DFT results

With GW (G0W0@HSE06), we obtain for NaLiBe2Sb2 (P-3m1) (uniaxial strain ∥ [11-20]: +1.2%) a theoretical band gap of 1.62 eV.
Calculations on GaPSe4 (P-42c) (at 0.5 GPa) with HSE06+D3 yield a theoretical band gap of 2.42 eV.